When half-Heusler CoVGe is calculated with r2SCAN + SOC, the energy separation of the spin-split valence bands is 0.00 meV and the SOC-induced conduction-band spin splitting is 0.00 meV. We ran r2SCAN+rVV10 on TiUK2Se4 (P2/m) and found that its net spin moment is 0.50 μ_B/atom. We ran r2SCAN meta-GGA on Al5Ru6Fe (Immm) and found that its Fe 3d orbital occupancy per atom is 6.4, its occupied Fe 3d band centre relative to EF is -3.43 eV, its Ru 4d orbital occupancy per atom is 7.6, its occupied Ru 4d band centre relative to EF is -2.29 eV, its Al 3p orbital occupancy per atom is 2.0 and its occupied Al 3p band centre relative to EF is -3.70 eV. We ran r2SCAN+rVV10 on NaCl-type BiNp and found that its σ_abs/V for a small spherical nanoparticle in water at λ = 400–700 nm is 11 μm²/μm³ and its σ_abs/V for a small spherical nanoparticle in water at λ = 700–1350 nm is 5.0 μm²/μm³. We ran r2SCAN meta-GGA on In3IrRh2Y3 (P-62m) and found that its CIE 1976 lightness is 74, its CIELAB a* is -1, its b* (CIELAB color) is -5 and its chroma in the CIE L*a*b* colour space is 6. When NiAsO3 (P1) is calculated with r2SCAN+U, the largest sphere-integrated spin magnetic moment is 1.71 μB. When Ga5Mn2Nb (I4/mmm) is calculated with r2SCAN meta-GGA, the mean Nb Bader volume is 15.9 Å³, the mean Mn Bader volume is 12.2 Å³ and the mean Ga Bader volume is 15.5 Å³. We ran r2SCAN+rVV10 on GaIn2YBr6 (R3) and found that its atomic volume is 34.2 Å^3/atom. When C12H11N3O3 (P-1) is calculated with r2SCAN+rVV10, the energy above the hull (EAH) is 288 meV per atom, the atomization energy per atom is 5.02 eV atom⁻¹ and the D_calc is 1.47 g/cc. We ran r2SCAN+rVV10 on Ca12Bi4N3Se (Im-3m) and found that its first-neighbor distance r(Ca–N) is 2.28 angstrom, its first-neighbor distance r(Ca–Se) is 2.73 angstrom and its first-neighbor distance r(Ca–Bi) is 3.54 angstrom. We ran r2SCAN meta-GGA on PtPd3La3 (Imm2) and found that its first-neighbor distance r(Pd–Pt) is 2.67 angstrom, its first-neighbor distance r(Pd–Pd) is 2.79 angstrom, its first-neighbor distance r(La–Pd) is 2.97 angstrom and its first-neighbor distance r(La–Pt) is 3.05 angstrom. We ran r2SCAN meta-GGA on Sn2In2La (Cmcm) and found that its mean La Bader volume is 23.7 Å³, its mean In Bader volume is 26.0 Å³ and its mean Sn Bader volume is 30.5 Å³.